Computed values

fluorinated monoclinic HfO2(-111) surface with 18.3 F atoms per nm², one impact of a neutral 75 eV Ar atom, impinging along the normal 0.1 Å from the top atom (F), path 0.08 Å from F raised 1.8 Å above the top and 0.69 Å from Hf at the top, 0 K substrate by RPBE molecular dynamics (remark: not checked against measurements; the slab relaxed to another structure in this functional; one trajectory, not a mean) -> kinetic energy of the reflected Ar 0.78 eV, share of its energy that the reflected Ar keeps 1.0 %
rearranged configuration of F- and NH-bearing amorphous Si3N4, one impact of a neutral 35 eV Ar atom, normally incident, offset 0.1 Å from the centre of the widest interatomic gap at the top, straight-line path 0.24 Å from the H 1.7 Å below the top and 0.37 Å from the N 2.5 Å below the top, Ts = 0 K by r2SCAN molecular dynamics (remark: not checked against measurements; the slab is thin for this impact; one trajectory, not a mean; a learned potential made the glass) -> kinetic energy of the reflected Ar 3.00 eV, share of its energy that the reflected Ar keeps 8.6 %, exit angle of the reflected Ar (from the normal) 22 degrees, scattering angle of the reflected Ar (from its incident direction) 158 degrees
Cl-terminated Si0.5Ge0.5(100)-(2×1) (one Cl per dimer atom), one impact of a neutral 50 eV Ar atom, incident at 55° from the normal, on a line that passes 1.64 Å from Cl 2.0 Å above the top and 1.44 Å from Cl 1.9 Å above the top, slab at 0 K by r2SCAN molecular dynamics (remark: not checked against measurements; one trajectory, not a mean) -> kinetic energy of the reflected Ar 22.66 eV, share of its energy that the reflected Ar keeps 45.3 %, exit angle of the reflected Ar (from the normal) 53 degrees, scattering angle of the reflected Ar (from its incident direction) 72 degrees
initially clean W(110) carrying 7.1 Cl per square nanometre, one impact of a neutral 25 eV Ar atom, incident along the normal, aimed at a point 0.1 Å from the highest atom, which is Cl, on a line that passes 0.08 Å from Cl 1.9 Å above the top and 1.30 Å from W 0.1 Å below the top, slab at 0 K by r2SCAN molecular dynamics (remark: not checked against measurements; one trajectory, not a mean) -> kinetic energy of the reflected Ar 1.68 eV, share of its energy that the reflected Ar keeps 6.7 %, exit angle of the reflected Ar (from the normal) 39 degrees, scattering angle of the reflected Ar (from its incident direction) 141 degrees